AM05 run on trigonal NbMo₃S₇Se (#156) finished: density of states within about 0.4 eV of the Fermi level = 0.206 states/eV per atom